Calculated properties

Formula, Space group, Case, Theory, Remark, Result
Sn2C3Si3, Pm, -, DFT (PBE), -, calculated bandgap energy 0.00 eV
CoFeSe2, P-4m2, lattice fixed to that of MnFeSe2, rev-vdW-DF2, doubtful, density of states within about 0.2 eV of the Fermi energy 0.580 states/eV per atom; mean Fermi velocity ⟨vF⟩ 3.019 10⁵ m/s
TbIrSi2, Immm, -3% uniaxial strain along [100], DFT (PBE), -, lattice parameter a 4.081 Å; unit-cell edge length b 8.648 Å; c lattice constant 16.01 Å; density 9.574 g cm⁻³; average distance from each atom to its closest neighbor 2.533 Å; minimum distance from Si to its nearest neighbors 2.371 Å
Zr2VPd3Si3, Amm2, -, DFT (PBE), -, density 7.415 g cm⁻³; average distance from each atom to its closest neighbor 2.531 Å; lattice parameter a 3.898 Å; unit-cell edge length b 11.06 Å; c lattice constant 6.614 Å; average Pd-site bond length (12 nearest neighbors) 2.819 Å